DFT results

Compound & System & Theory & Remark & Bader charge of Hf (ground state) [e] & Bader charge of Hf (with the core hole, counting its charge) [e] \\
\hline
bare m-HfO2(001) surface & surface Hf atom (bonded to 4 O, and to O of the adsorbate; 0.8 Å below the adsorbate-free surface's top heavy atom) beside intact adsorbed CO, surface coverage 0.95 nm⁻² & r2SCAN on r2SCAN+rVV10 geometries & the surface is metastable, as it has a lower form; a bond of the surface opens & 2.56 & 2.70 \\